Computed values

MgZnO2 [R-3m], In substituting for Mg, 1 in 7
functional: GGA-PBE
theoretical widest band gap in the vicinity of the Fermi level: 2.002 eV
theoretical energy gap between occupied and unoccupied states: 0.000 eV
measured: Mg0.5Zn0.5O (alloy): band gap 4.5 eV (film)

tetragonal BaNi₂As₂
functional: GGA-PBE
cell volume per atom: 20.5 Å3/atom

SnSe2 [P6222], (11-20) surface, 10.0 Å film
functional: PBE+D3
remark: doubtful: it includes the strain energy of another functional's geometry
γ_surf: 0.29 J m-2

Ga2Se3 [R-3c]
functional: GGA-PBEsol
formation enthalpy: -0.44 eV atom⁻¹
measured: Ga2Se3 (phase not stated): formation enthalpy -406 kJ/mol (298 K, emf cell)